Simulation summary

compound & case & method & remark & reaction energy to the adsorbed products relative to the separated reactants (annealed surface) [eV] \\
\hline
native copper oxide modeled as Cu2O(100) with 5.6 bridging OH nm⁻² & reaction Hf(NO3)4 → Hf(NO3)3* + NO3*, surface cell area 1.43 nm² & optB88-vdW//r²SCAN+rVV10 & not checked against measurements & -1.49 \\